Relaxed structures from a DFT study of the reaction GeCl2(g) + H* → GeHCl2* (insertion in a surface bond) at a surface Ge atom on H-covered Ge(111)

They can include metastable forms and reference structures, such as a clean host or a free molecule. Learned potentials proposed many of the starting structures, and made any amorphous part.

A slab (Cl2Ge73H18), relaxed in r2SCAN+rVV10 with the first 27 atoms held:
93
Lattice="12.0007 0 0 -6.0004 10.3929 0 0 0 30" pbc="T T F"
H 0 0 6
H 4 0 6
H 8.001 0 6
H -2 3.464 6
H 2 3.464 6
H 6 3.464 6
H -4 6.929 6
H 0 6.929 6
H 4 6.929 6
Ge 0 0 7.54
Ge 4 0 7.54
Ge 8.001 0 7.54
Ge -2 3.464 7.54
Ge 2 3.464 7.54
Ge 6 3.464 7.54
Ge -4 6.929 7.54
Ge 0 6.929 7.54
Ge 4 6.929 7.54
Ge 0 2.309 8.357
Ge 4 2.309 8.357
Ge 8.001 2.309 8.357
Ge -2 5.774 8.357
Ge 2 5.774 8.357
Ge 6 5.774 8.357
Ge -4 9.238 8.357
Ge 0 9.238 8.357
Ge 4 9.238 8.357
Ge 0.001 2.308 10.794
Ge 4.005 2.31 10.796
Ge 8.003 2.308 10.794
Ge -1.999 5.771 10.794
Ge 2.003 5.772 10.796
Ge 6.003 5.772 10.795
Ge -4.002 9.234 10.793
Ge 0.005 9.237 10.796
Ge 4.002 9.237 10.795
Ge 2.005 1.151 11.602
Ge 6.007 1.153 11.614
Ge 10.003 1.152 11.613
Ge 0.003 4.616 11.61
Ge 4.006 4.62 11.618
Ge 8.004 4.616 11.613
Ge -1.997 8.082 11.602
Ge 2.007 8.08 11.617
Ge 6 8.079 11.616
Ge 2.007 1.144 14.044
Ge -2 8.084 14.043
Ge 6.01 1.153 14.062
Ge 10.005 1.15 14.06
Ge 0.004 4.614 14.056
Ge 4.011 4.619 14.067
Ge 8.005 4.615 14.059
Ge 2.012 8.081 14.067
Ge 6.002 8.077 14.065
Ge -1.994 3.459 14.877
Ge 2.009 3.452 14.856
Ge 6.01 3.46 14.889
Ge -3.991 6.925 14.869
Ge 0.001 6.929 14.856
Ge 4.005 6.922 14.91
Ge -5.991 10.389 14.87
Ge -1.991 10.389 14.867
Ge 2.009 10.389 14.889
Ge 2.013 3.423 17.295
Ge -1.993 3.457 17.318
Ge 6.012 3.461 17.333
Ge -3.992 6.929 17.306
Ge -0.022 6.946 17.295
Ge -5.988 10.385 17.307
Ge -1.99 10.389 17.304
Ge 2.013 10.387 17.333
Ge 4.035 6.937 17.373
Ge 1.988 5.756 17.984
Ge 0.007 2.298 18.096
Ge 4.018 2.296 18.109
Ge 8.012 2.303 18.114
Ge -1.997 5.767 18.094
Ge 6.036 5.763 18.13
Ge -3.985 9.235 18.094
Ge 0.006 9.243 18.109
Ge 4.02 9.254 18.129
H 0.028 2.303 19.637
H 3.995 2.275 19.646
H 1.828 5.661 19.579
H -1.979 5.779 19.636
H -3.983 9.233 19.634
H -0.022 9.229 19.646
H 8.023 2.307 19.654
H 6.095 5.781 19.663
H 4.066 9.291 19.662
Cl 3.942 4.914 21.49
Ge 1.856 5.676 21.482
Cl 2.244 7.862 21.49

A slab (Cl2Ge73H18), relaxed in r2SCAN+rVV10 with the first 27 atoms held:
93
Lattice="12.0007 0 0 -6.0004 10.3929 0 0 0 30" pbc="T T F"
H 0 0 6
H 4 0 6
H 8.001 0 6
H -2 3.464 6
H 2 3.464 6
H 6 3.464 6
H -4 6.929 6
H 0 6.929 6
H 4 6.929 6
Ge 0 0 7.54
Ge 4 0 7.54
Ge 8.001 0 7.54
Ge -2 3.464 7.54
Ge 2 3.464 7.54
Ge 6 3.464 7.54
Ge -4 6.929 7.54
Ge 0 6.929 7.54
Ge 4 6.929 7.54
Ge 0 2.309 8.357
Ge 4 2.309 8.357
Ge 8.001 2.309 8.357
Ge -2 5.774 8.357
Ge 2 5.774 8.357
Ge 6 5.774 8.357
Ge -4 9.238 8.357
Ge 0 9.238 8.357
Ge 4 9.238 8.357
Ge 0.002 2.308 10.795
Ge 4.003 2.308 10.795
Ge 8.003 2.307 10.794
Ge -1.998 5.772 10.795
Ge 2.002 5.772 10.796
Ge 6.004 5.772 10.794
Ge -3.997 9.236 10.794
Ge 0.002 9.237 10.795
Ge 4.001 9.238 10.795
Ge 2.004 1.151 11.61
Ge 6.004 1.152 11.612
Ge 10.004 1.153 11.613
Ge 0.003 4.617 11.614
Ge 4.005 4.617 11.61
Ge 8.005 4.616 11.613
Ge -1.995 8.081 11.612
Ge 2.003 8.081 11.613
Ge 6.003 8.082 11.608
Ge 2.008 1.148 14.056
Ge 6.007 1.151 14.059
Ge 10.005 1.152 14.06
Ge 0.004 4.616 14.061
Ge 4.009 4.615 14.056
Ge 8.008 4.614 14.059
Ge -1.993 8.079 14.059
Ge 2.004 8.08 14.06
Ge 6.004 8.08 14.052
Ge -1.993 3.459 14.884
Ge 2.009 3.458 14.865
Ge 6.009 3.459 14.878
Ge -3.996 6.925 14.868
Ge 0.007 6.924 14.884
Ge 4.007 6.924 14.873
Ge -5.994 10.388 14.873
Ge -1.991 10.387 14.878
Ge 2.007 10.388 14.879
Ge -1.996 3.461 17.329
Ge 2.015 3.454 17.302
Ge 6.013 3.458 17.32
Ge -3.997 6.926 17.305
Ge 0.003 6.926 17.328
Ge 4.016 6.926 17.315
Ge -5.991 10.38 17.314
Ge -1.989 10.384 17.32
Ge 2.007 10.389 17.32
Ge 0.016 2.301 18.083
Ge 4.012 2.302 18.098
Ge 8.01 2.301 18.113
Ge -2.002 5.774 18.097
Ge 2.014 5.763 18.08
Ge 6.012 5.767 18.1
Ge -3.989 9.23 18.1
Ge 0.012 9.234 18.113
Ge 4.008 9.233 18.103
H 0.044 2.294 19.629
H 4.003 2.307 19.641
H 2.033 5.741 19.626
H -2.027 5.791 19.633
H 6.017 5.772 19.642
H -3.991 9.224 19.642
H 4.016 9.229 19.644
H 8.006 2.297 19.653
H 0.013 9.238 19.653
Ge 0.334 4.467 21.605
Cl -1.706 3.698 21.861
Cl -0.051 6.614 21.85

A slab (Cl2Ge73H18), relaxed in r2SCAN+rVV10 with the first 27 atoms held:
93
Lattice="12.0007 0 0 -6.0004 10.3929 0 0 0 30" pbc="T T F"
H 0 0 6
H 4 0 6
H 8.001 0 6
H -2 3.464 6
H 2 3.464 6
H 6 3.464 6
H -4 6.929 6
H 0 6.929 6
H 4 6.929 6
Ge 0 0 7.54
Ge 4 0 7.54
Ge 8.001 0 7.54
Ge -2 3.464 7.54
Ge 2 3.464 7.54
Ge 6 3.464 7.54
Ge -4 6.929 7.54
Ge 0 6.929 7.54
Ge 4 6.929 7.54
Ge 0 2.309 8.357
Ge 4 2.309 8.357
Ge 8.001 2.309 8.357
Ge -2 5.774 8.357
Ge 2 5.774 8.357
Ge 6 5.774 8.357
Ge -4 9.238 8.357
Ge 0 9.238 8.357
Ge 4 9.238 8.357
Ge -0.001 2.308 10.794
Ge 4 2.308 10.795
Ge 8 2.308 10.794
Ge -2.001 5.771 10.796
Ge 1.999 5.771 10.796
Ge 5.999 5.769 10.796
Ge -4.002 9.241 10.793
Ge 0 9.238 10.794
Ge 4 9.238 10.793
Ge 2.001 1.157 11.616
Ge 6.001 1.153 11.613
Ge 10 1.153 11.612
Ge 0.001 4.614 11.616
Ge 3.998 4.614 11.617
Ge 8 4.614 11.614
Ge -2.001 8.083 11.603
Ge 2.001 8.081 11.61
Ge 6.001 8.08 11.604
Ge -2.006 8.085 14.044
Ge 6.006 8.079 14.046
Ge 2 1.156 14.064
Ge 6.001 1.153 14.059
Ge 10.001 1.152 14.058
Ge 0.001 4.609 14.064
Ge 4 4.609 14.066
Ge 8 4.611 14.061
Ge 2.002 8.081 14.056
Ge 2.001 3.462 14.905
Ge 6.002 3.458 14.889
Ge 10 3.458 14.885
Ge -3.996 6.923 14.867
Ge -0.005 6.926 14.851
Ge 4.008 6.923 14.862
Ge -1.998 10.389 14.874
Ge 2.001 10.39 14.876
Ge 6.001 10.384 14.868
Ge 5.999 3.456 17.334
Ge 10.002 3.454 17.327
Ge -3.995 6.921 17.304
Ge -0.032 6.938 17.287
Ge 4.036 6.933 17.303
Ge -2.004 10.388 17.314
Ge 2.002 10.389 17.316
Ge 6.005 10.381 17.304
Ge 1.998 3.428 17.366
Ge 1.997 5.789 17.986
Ge -0.016 2.28 18.121
Ge 4.014 2.289 18.135
Ge 8.002 2.302 18.111
Ge -2.003 5.763 18.105
Ge 6.02 5.765 18.11
Ge -3.998 9.226 18.096
Ge 0.001 9.235 18.093
Ge 4.004 9.235 18.095
H -1.991 5.789 19.644
H 6.038 5.797 19.645
H 1.97 5.97 19.582
H -4.001 9.222 19.637
H 0.004 9.206 19.634
H 4.009 9.215 19.637
H -0.028 2.222 19.654
H 4.019 2.246 19.669
H 8.006 2.29 19.651
Cl 0.482 4.351 21.549
Cl 3.858 4.693 21.457
Ge 2.024 5.946 21.49
